Computed values

With ωB97M-V/SMD//B3LYP-D4 with no outer waters, we obtain for [Ge(C2H4O2)(OH)(H2O)]+ in aqueous media (distorted trigonal pyramidal, singlet, ligand bound by 1 carboxyl O, protonated at carboxyl O; ligand, in any protonation state: acetate) an orbital energy of the HOMO of -10.196 eV, a LUMO eigenvalue (state may have diffuse character) of 0.633 eV, a solvation energy ΔE_solv in implicit solvent of -271.1 kJ/mol and a dipole moment about the center of mass of 3.88 D.